DFT results

| Formula | Space group | Functional | Result |
|---|---|---|---|
| monoclinic RhSbTeO6 | Cc | r2SCAN+rVV10 | formation energy -1.22 eV atom⁻¹ |
| triclinic CsBaSi2NH6F22 | P1 | DFT-r2SCAN | bulk modulus K 14 GPa |